DFT results

| Formula | Case | Method | Remark | Result |
|---|---|---|---|---|
| gas-phase reaction CoCp(CO)2 + C6H5OH → Co(OC6H5)(CO)2 + CpH | second reactant: a molecular model of a phenolic hydroxyl; surface modeled: an oxidised carbon mask, or a resist | PBE0-D3(BJ)//ωB97X-D3(BJ) | not checked against measurements; a ground state's spin is unsure | enthalpy of reaction at 298 K 120.1 kJ mol⁻¹ |
| gas-phase reaction BCl2(O2CH) → BHCl2 + CO2 | - | CCSD(T)//PBE0-D3(BJ) | not checked against measurements | reaction enthalpy at 298 K 59.6 kJ mol⁻¹ |